When P-3c1 Mg4Ta2O9(0001) on C2/m In2Ge2O7(010) is calculated with r2SCAN+rVV10, the work of separation is 1.88 J/m^2, the shortest film–substrate distance is 1.88 Å and the interface dipole potential step ΔV is -2.35 eV.
We ran r2SCAN+rVV10 on TaVO₅(010) grown on ZrSiO₄(100) and found that its work of separation is 1.34 J/m^2, its shortest film–substrate distance is 1.97 Å and its interface dipole potential step ΔV is 0.0229 eV.
We ran r2SCAN+rVV10 with HSE06 band edges on a V(110)/As₂Te₃(001) Schottky contact (remark: this method failed a lab check: a barrier's change between two metals on one substrate) and found that its Schottky barrier height for electrons is -0.118 eV and its Schottky barrier height for holes is 0.783 eV.
We ran r2SCAN+rVV10 on Al(110) grown on BaBiO₃(10-1) and found that its shortest film–substrate distance is 1.73 Å and its interface dipole potential step ΔV is -0.0574 eV.